DFT results

According to r2SCAN+D3, Mg(OH)2·H2O (Cc) has a crystal density of 2.23 g cm⁻³ and an energy above the lowest-energy combination of other phases of 48 meV per atom.
According to r2SCAN+rVV10, CsPb2ScO6 (C2/m) has an E_form of -1.81 eV atom⁻¹.
According to GGA-PBE, Ag4Sc (No. 87) has a bulk modulus B of 92 GPa.
At the r2SCAN+rVV10 level, BiTlSe2 (No. 164) shows a theoretical electronic band gap of 0.70 eV.